Computed values

Crystal; Symmetry; Functional; Remark; Calculated band gap [eV]; lab value
RbCdAuSe2; Cmme; r2SCAN+rVV10; -; 2.1; -
Sn2TeSe; R3m; r2SCAN+rVV10; -; 0.0; -
YIrIn5; P4/mmm; DFT-r2SCAN; -; 0.0; -
Rb3La2NpS6; C2/m; r2SCAN+rVV10; -; 1.3; -
K3HoBi2Se6; C2/m; DFT-HSE06; 4f levels left out; 2.5; -
RbCuPuTe3; Cmcm; DFT-HSE06; HSE06 closes the semilocal gap, though in our runs on magnetic salts it nearly always widened so narrow a gap, so its electrons may have settled in another state; 0.0; -
La6C2NF3; C2/m; DFT-HSE06; -; 0.0; -
C24H18N4; P-1; DFT-HSE06; -; 3.2; -
Li3CuSe2; Ibam; DFT-r2SCAN; -; 2.3; -
H3PO3; Pna2_1; DFT-HSE06; -; 9.0; -
C2H12N6O8S2Zn; I-42d; DFT-HSE06; -; 6.5; -
CsIn3Br8; P-3m1; DFT-HSE06; -; 2.7; -
Ag2MgF5; Pbcn; DFT-HSE06; -; 0.0; -
GaTeBr; Cmc2_1; DFT-HSE06; -; 2.9; -
Ba2YPd3Sb4; P-4m2; r2SCAN+rVV10; -; 0.0; -
Cr3Mn2Ga2; R-3m; DFT-HSE06; -; 0.0; -
Y6Mn2Ga; Immm; DFT-r2SCAN; -; 0.0; -
Sr2IrPd3Sb4; P-4m2; DFT-r2SCAN; -; 0.0; -
C26H39Cl2N2O4Y; C2; DFT-HSE06; -; 4.0; -
RhCuSn4; I4_1/amd; DFT-r2SCAN; -; 0.0; -
YAu7Ga5; Imm2; DFT-r2SCAN; -; 0.0; -
LaAgI4; C2/m; DFT-HSE06; -; 2.5; -
Cu2InGaSe4; I-4; DFT-HSE06; -; 1.1; -
Co3GaSn5; C2/m; DFT-r2SCAN; -; 0.0; -
pyrite-type ZnF2; -; DFT-HSE06; -; 6.1; ZnF2 (P42/mnm): band gap = 7.0 eV
CaCeInCl6; P-31c; r2SCAN+U; -; 2.1; -
Co2FePaO6; R3; DFT-HSE06; -; 3.0; -
PbFe3(P2O7)2; P21/c; DFT-HSE06; -; 3.9; -
formic acid (CH2O2); -; r2SCAN+rVV10; -; 5.5; -
MgOs2O6; P4_2/mnm; DFT-HSE06; -; 1.5; -
Na2CrSnBr6; P1; DFT-HSE06; -; 2.3; -
Na4Np3TaN8; R-3m; DFT-r2SCAN; -; 0.0; -